DFT-PBE predicts that PbZnSeTe [R3m] (on the lattice of PbCdSeTe) (remark: doubtful) has a density of states within about 0.2 eV of the Fermi energy of 0.038 states/eV per atom.